First-principles data

Q: What does r2SCAN give for rhombohedral Sn2PbAu2Mg (space group R3m, No. 160)?
A: The density of states within about 0.2 eV of the Fermi energy is 0.406 states/eV per atom.

Q: What does AM05 give for RuSi (space group P63/mmc)?
A: The density of states within about 0.2 eV of the Fermi energy is 0.508 states/eV per atom, the mean Fermi velocity ⟨v_F⟩ is 2.393 10⁵ m/s and the ΔE relative to P213 is 305.3 meV/atom.

Q: What does LDA give for rhombohedral Ge2C3 (space group R-3m, No. 166)?
A: The density of states within about 0.2 eV of the Fermi energy is 0.159 states/eV per atom.

Task: estimate the revPBE result for hexagonal ordered MnSe0.5Te0.5 (space group P-6m2, No. 187) (+1% biaxial strain parallel to (11-20)) (remark: doubtful).
Answer: density of states within about 0.2 eV of the Fermi energy 0.062 states/eV per atom

Task: estimate the PBE result for hexagonal In6HgAg (space group P-6m2, No. 187) (-1% biaxial strain parallel to (0001)).
Answer: density of states within about 0.2 eV of the Fermi energy 0.421 states/eV per atom, strain energy 1.057 meV/atom and mean in-plane stress σ_∥ (positive = tensile) -0.563 GPa

Task: estimate the WC result for rhombohedral CuNiRu2 (space group R3m, No. 160) (fixed Co2NiCu cell).
Answer: density of states within about 0.2 eV of the Fermi energy 0.957 states/eV per atom and mean Fermi velocity ⟨v_F⟩ 3.722 10⁵ m/s

Q: What does PBE give for a sheet of SnZrSe2Te2 (+1.2% biaxial strain in its plane) (remark: doubtful)?
A: The density of states within about 0.2 eV of the Fermi energy is 0.222 states/eV per atom.

Q: What does WC give for CoPt2NiSi2 (space group R3m) (at 6 GPa)?
A: The density of states within about 0.2 eV of the Fermi energy is 0.632 states/eV per atom.

Task: estimate the r2SCAN result for MnP-type NiSi (space group Pnma).
Answer: density of states within about 0.2 eV of the Fermi energy 0.231 states/eV per atom

Task: estimate the r2SCAN+rVV10 result for monoclinic ordered NiGe0.5Si0.5 (space group P2_1/m, No. 11).
Answer: density of states within about 0.2 eV of the Fermi energy 0.284 states/eV per atom

Q: What does PBE give for tetragonal PdCoSi2 (space group P4/mmm, No. 123)?
A: The density of states within about 0.2 eV of the Fermi energy is 0.645 states/eV per atom and the mean Fermi velocity ⟨v_F⟩ is 4.300 10⁵ m/s.

Task: estimate the LDA (VWN) result for cubic AlMn2Nb (space group Fm-3m, No. 225) (fixed NbRu2Al cell).
Answer: density of states within about 0.2 eV of the Fermi energy 0.901 states/eV per atom, mean Fermi velocity ⟨v_F⟩ 1.977 10⁵ m/s, electron spin polarization in an energy window around E_F -92.80 % and largest single-site spin moment (m_max) 1.210 μB

Q: What does PBEsol give for L12 Ni3Pt?
A: The density of states within about 0.2 eV of the Fermi energy is 1.626 states/eV per atom, the electron spin polarization in an energy window around E_F is -69.31 % and the largest single-site spin moment (m_max) is 0.717 μB.

Q: What does PBEsol+D3 give for tetragonal calcium copper oxychloride (space group I4/mmm, No. 139) (-1% biaxial strain parallel to (001))?
A: The density of states within about 0.2 eV of the Fermi energy is 0.110 states/eV per atom.

Task: estimate the PBE result for rock-salt hafnium carbide (space group Fm-3m, No. 225).
Answer: density of states within about 0.2 eV of the Fermi energy 0.137 states/eV per atom

Task: estimate the PBEsol result for monoclinic Bi2In2Ni3 (space group C2/m, No. 12) (+2.4% biaxial strain parallel to (010)).
Answer: density of states within about 0.2 eV of the Fermi energy 0.477 states/eV per atom, strain energy 5.276 meV/atom and mean in-plane stress σ_∥ (positive = tensile) 1.779 GPa